Calculated properties

blythite (Mn5Si3O12) / B3LYP / computed least direct gap: 3.03 eV